Ga2O3 in the amorphous state, Ga atom (bonded to 4 O at 1.82 to 1.88 Å), pristine, quenched model 7 by r2SCAN with semicore states (remark: such values missed their lab check; a learned potential made the glass) → ⁷¹Ga quadrupolar coupling constant C_Q 33.4 MHz
amorphous ternary oxide containing indium and gallium in a mole ratio of 1 to 2, Ga atom (bonded to 5 O; 3.43 Å from the defect) at an O vacancy holding two H (charge 0; as two H on metals; the missing O was bonded to 1 In and 2 Ga; nearest metals Ga at 2.0 Å, Ga at 2.2 Å, In at 2.3 Å, Ga at 2.8 Å and Ga at 3.5 Å) by LAK on r2SCAN geometries (remark: such values missed their lab check; a learned potential made the glass; the sign means little, as η is near 1) → ⁷¹Ga quadrupolar coupling constant C_Q -22.5 MHz
amorphous InGaZnO4, Ga atom (bonded to 4 O; 3.26 Å from the defect) at an O vacancy holding one H (charge -1; as H on metal; the missing O was bonded to 1 In, 2 Ga and 1 Zn; nearest metals Zn at 1.9 Å, Ga at 1.9 Å, In at 2.5 Å, Ga at 2.9 Å and Ga at 3.1 Å) by r2SCAN (remark: such values missed their lab check; a learned potential made the glass; it may ionize in a larger cell; metals trap two of the electrons, and in HSE06 such forms are almost never as stable as charge +1; includes a lasting rearrangement of the glass; the sign means little, as η is near 1) → ⁷¹Ga quadrupolar coupling constant C_Q -8.3 MHz, η (EFG) 0.97
amorphous multicomponent oxide with In, Ga and Zn cations in a mole ratio of 2:3:1, Ga atom (bonded to 4 O; 2.32 Å from the defect) at interstitial H (charge -1; as a hydroxyl; nearest metals Ga at 2.3 Å, Ga at 2.4 Å, In at 2.7 Å, In at 2.8 Å and In at 3.0 Å) by LAK on r2SCAN geometries (remark: such values missed their lab check; a learned potential made the glass; metals trap two of the electrons, and in HSE06 such forms are almost never as stable as charge +1; includes a lasting rearrangement of the glass) → ⁷¹Ga quadrupolar coupling constant C_Q 7.7 MHz
amorphous In-Ga-Zn oxide (In:Ga:Zn = 1:4:1), Ga atom (bonded to 5 O at 1.89 to 1.97 Å), defect-free, quenched sample 7 by LAK on r2SCAN geometries (remark: such values missed their lab check; a learned potential made the glass) → ⁷¹Ga quadrupolar coupling constant C_Q -20.7 MHz
amorphous ternary oxide containing gallium and zinc in a mole ratio of 5 to 1, Ga atom (bonded to 4 O; 3.29 Å from the defect) at interstitial H (charge -1; as a hydroxyl; nearest metals Ga at 2.5 Å, Zn at 2.6 Å, Ga at 2.7 Å, Zn at 2.8 Å and Ga at 3.0 Å) by LAK on r2SCAN geometries (remark: such values missed their lab check; a learned potential made the glass; metals trap two of the electrons) → ⁷¹Ga quadrupolar coupling constant C_Q 16.3 MHz
amorphous ternary oxide containing gallium and zinc in a mole ratio of 2 to 1, Ga atom (bonded to 4 O at 1.82 to 1.91 Å), pristine, quenched model 3 by r2SCAN with semicore states (remark: such values missed their lab check; a learned potential made the glass) → ⁷¹Ga quadrupolar coupling constant C_Q 26.0 MHz
amorphous ternary oxide containing indium and gallium in a mole ratio of 1 to 5, Ga atom (bonded to 4 O; 3.35 Å from the defect) at an O vacancy holding one H (charge -1; as H on metal; the missing O was bonded to 1 In and 2 Ga; nearest metals Ga at 1.4 Å, Ga at 1.6 Å, In at 2.4 Å, Ga at 2.8 Å and Ga at 3.4 Å) by HSE06 on r2SCAN geometries (remark: such values missed their lab check; a learned potential made the glass; metals trap two of the electrons, and in HSE06 such forms are almost never as stable as charge +1) → ⁷¹Ga quadrupolar coupling constant C_Q -15.1 MHz
amorphous In-Ga oxide (In:Ga = 2:1), Ga atom (bonded to 5 O at 1.90 to 2.10 Å), defect-free, quenched sample 4 by r2SCAN with semicore states (remark: such values missed their lab check; a learned potential made the glass) → ⁷¹Ga quadrupolar coupling constant C_Q 28.0 MHz
amorphous In-Ga oxide (In:Ga = 3:1), Ga atom (bonded to 4 O; 3.64 Å from the defect) at an O vacancy (charge +2; the missing O was bonded to 3 In; nearest metals In at 2.2 Å, In at 2.3 Å, In at 2.4 Å, Ga at 3.6 Å and Ga at 3.8 Å) by LAK on r2SCAN geometries (remark: such values missed their lab check; a learned potential made the glass; includes a lasting rearrangement of the glass; the sign means little, as η is near 1) → ⁷¹Ga quadrupolar coupling constant C_Q -12.4 MHz
amorphous In-Ga-Zn oxide (In:Ga:Zn = 1:3:2), Ga atom (neighbours O at 1.87, 1.91, 1.94 and 1.96 Å; H at 1.82 Å; nearest metal Zn at 3.11 Å; 1.82 Å from the defect) at interstitial H (charge -1; as H on metal; nearest metals Ga at 1.8 Å, In at 2.1 Å, Ga at 2.5 Å, Zn at 2.6 Å and Ga at 2.6 Å) by HSE06 on r2SCAN geometries (remark: such values missed their lab check; a learned potential made the glass; usually not the lowest form at this charge) → ⁷¹Ga quadrupolar coupling constant C_Q 16.9 MHz, η (EFG) 0.44
amorphous Ga-Zn oxide (Ga:Zn = 1:1), Ga atom (bonded to 4 O and 1 H; to 5 O without the defect; 2.02 Å from the defect) at an O vacancy holding one H (charge +1; as H on metal; the missing O was bonded to 1 Ga and 3 Zn; nearest metals Zn at 1.9 Å, Zn at 1.9 Å, Ga at 2.0 Å, Zn at 2.4 Å and Zn at 3.7 Å) by LAK on r2SCAN geometries (remark: such values missed their lab check; a learned potential made the glass) → ⁷¹Ga quadrupolar coupling constant C_Q 28.8 MHz